* triclinic Br1 Mo1 Te4 (No. 2), 2D sheet, 2-layer slab: rVV10 (remark: doubtful) directional harmonic mean hole mass ⟨1/mh*⟩⁻¹ 0.832 m0
* α-GeSe (Pnma), sheet, 1 layer: DFT-LDA (remark: doubtful) directional harmonic mean hole mass ⟨1/mh*⟩⁻¹ 0.205 m0
* orthorhombic ordered Al₀.₇₅In₀.₂₅P₀.₅As₀.₂₅Sb₀.₂₅ (No. 25): DFT (PBEsol) (remark: doubtful) directional harmonic mean hole mass ⟨1/mh*⟩⁻¹ 0.227 m0
* monoclinic Cd3 S1 Se1 Te1 (No. 8): GLLB-SC (remark: doubtful) directional harmonic mean hole mass ⟨1/mh*⟩⁻¹ 0.253 m0
* cubic ordered LiMgAs₀.₂₅P₀.₇₅ (No. 215): DFT (PBEsol) directional harmonic mean hole mass ⟨1/mh*⟩⁻¹ 0.350 m0, VRH shear modulus G 41.78 GPa, Young's modulus (Voigt–Reuss–Hill average) 99.75 GPa, maximum zone-centre phonon frequency ω_max of the modelled cell 433.6 cm⁻¹, LiMgP–LiMgAs mixing energy (F-43m endmembers as reference) 2.567 meV atom⁻¹, Poisson's ratio (Voigt–Reuss–Hill average) 0.194
* rhombohedral Mg1 Pb1 Se1 Te1 (No. 160): DFT (PBE) directional harmonic mean hole mass ⟨1/mh*⟩⁻¹ 0.276 m0, VRH shear modulus G 23.30 GPa, Young's modulus (Voigt–Reuss–Hill average) 59.71 GPa, c11 75.05 GPa, c12 30.09 GPa
* monoclinic Al2 As4 Ga1 In3 P2 (No. 5): DFT (PBE) directional harmonic mean hole mass ⟨1/mh*⟩⁻¹ 0.105 m0, In₃Ga₃P₂As₄–In₃Al₃P₂As₄ mixing energy (P2 endmembers as reference) 2.639 meV atom⁻¹
* Zn2Ge2AsP3 (C2): DFT (PBE) directional harmonic mean hole mass ⟨1/mh*⟩⁻¹ 0.154 m0, ZnGeAs₂–ZnGeP₂ mixing energy (I-42d endmembers as reference) 4.022 meV atom⁻¹